Simulation summary

Crystal  System  Functional  Remark  log10 of the net rate per site in s⁻¹ at 150 °C, ignoring competing reactions  log10 of the net rate per site in s⁻¹ at 250 °C, ignoring competing reactions  log10 of the net rate per site in s⁻¹ at 350 °C, ignoring competing reactions
amorphous SiO₂ with 4.1 OH/nm²  reaction [C4H12NSi]* + Mo(C6H6)2 → [C4H12NSi]Mo(C6H6)* + C6H6 at a full inhibitor layer of bis(dimethylamino)dimethylsilane (bound by SiMe2(NMe2)2 + H* → SiC4H12N* + C2H7N; 2.1 per nm²), less one molecule per cell,, surface cell area 1.45 nm², p = 10 Pa  transition-state theory on HSE06-D3(BJ)//r2SCAN+rVV10  not checked against measurements; a structure isn't fully relaxed; from a constrained structure, not a true saddle; one patch of a glass that a learned potential made; the reference layer relaxed to a lower form; the slab has a lower form; with estimated vibrations  -26.2  -21.3  -17.9